Computed values

r2SCAN+rVV10 predicts that the reaction ZnEt2 → ZnEt* + Et* (dissociative adsorption) on bare Nb(110) (1.23 nm² cell) (remark: this method missed its lab check on barriers) has a forward reaction barrier from the adsorbed state of 0.05 eV, a transition state energy with respect to the isolated reactants of -1.76 eV and an E_a,rev of 1.09 eV.